Calculated properties

Compound  Space group  System  Functional  Surface energy [J m-2]
Sc2ZrZnN  P4/mmm  (101)-oriented surface, top layer half a plane of ScZr, then ScZnN  r²SCAN  2.12
ordered Mg0.5Cd0.5Te  R3m  (11-20)-oriented surface, top layer MgCdTe2, then MgCdTe2  r2SCAN+rVV10  0.42
MgNbRu2  P4/mmm  (100)-oriented surface, top layer half a plane of Ru, then MgNb  r²SCAN  2.49
TaPt2  Cmcm  (100) surface, ending in Pt over Ta  r²SCAN  2.44